Calculated properties

LDA run on SrTiO3 in the perovskite structure with 4 La and 4 Al substituting for Sr and Ti, respectively, per 8 f.u., disorder modeled by one SQS, zero external stress, Cc space group, a ≤ b ≤ c in pseudocubic notation (remark: the same calculation in PBEsol on the r2SCAN+rVV10 structure missed its lab check) finished: high-frequency dielectric constant along a = 5.23, bb component of the electronic dielectric tensor = 5.33, optical-frequency dielectric constant for E ∥ c = 5.33
HISS run on an N vacancy near the interface of SiO2 on the polar faces of GaN, 3.9 Å into the GaN from interface 1, the Ga face, (0001), of GaN against SiO2, at a site bonded to 4 Ga, Fermi level at the VBM of GaN, against N2 molecules (remark: one site in one model; not converged with the cell's size; not checked against measurements) finished: E^f (q = +3) = -0.74 eV
r2SCAN-D4//ωB97X-D3(BJ) run on the gas-phase ion-pair formation e⁻ + SnCl2(NEt2) → SnCl2⁻ + NEt2⁺ (rearranged) + e⁻ (remark: not checked against measurements) finished: thermochemical onset at 0 K = 4.68 eV
RPBE ΔSCF on r2SCAN+rVV10 geometries run on clean Rh(111) surface, Ge atom (bonded to 3 Rh of the surface) of reacted GeCl4 (split into Ge (on Rh) and 4 × Cl (on Rh)), surface concentration Γ = 1.01 nm⁻² (remark: not checked against measurements; a 3p hole stands in for the 3d one; other products may be lower) finished: germanium 3d5/2 core-electron binding energy shift (ΔCEBE) from Ge bonded to 4 Cl in gaseous GeCl4, after addition of the work function of the surface without adsorbate = -5.62 eV
ωB97M-V//r2SCAN+rVV10 run on amorphous SiO2 with an OH coverage of 4.1 nm⁻², etch step (*O)2SiF2 + HF(g) → (*O)SiF3 + *OH (HF breaking the Si-O back bond), initial bond lengths at one Si site: Si–F 1.58 and 1.58 Å, Si–O 1.59 and 1.61 Å, cell area 1.45 nm² (remark: not checked against measurements; one patch of a glass that a learned potential made; one site of one small amorphous model; the surface is metastable, as it has a lower form) finished: binding energy of the reactant on the surface before reaction (negative if bound) = -0.31 eV, E(product) − E(separated reactants) = -0.29 eV, energy of reaction at the most stable site found, referenced to the separated reactants = -0.51 eV
rev-vdW-DF2 on r2SCAN+rVV10 geometries run on O2 + holey h-BN system (one molecule on a free-standing single layer, six atoms of one ring removed, 6 rim atoms bearing one H apiece) (remark: r2SCAN+rVV10 missed its lab check on the few such cases measured; the molecule can also react with the sheet) finished: energy of the physisorbed state relative to the separated adsorbate and surface = -0.102 eV
rev-vdW-DF2 run on CF2O* → CFO* + F* on Ir(111) (remark: this method missed its lab check) finished: intrinsic activation energy of the surface step, from the adsorbed reactant = 0.08 eV, ETS relative to the gas-phase reactant = -0.40 eV
HSE06 on r2SCAN+rVV10 geometries run on lanthanum and niobium co-doped tetragonal-phase ZrO2 (P42/nmc), at 6.25% and 6.25% of cation sites, respectively, stress-free, Zr28La2Nb2O64 SQS supercell, one configuration (remark: the same calculation in r2SCAN+rVV10 missed its lab check) finished: energy relative to the polar orthorhombic Pca2_1 phase = 5.4 meV per formula unit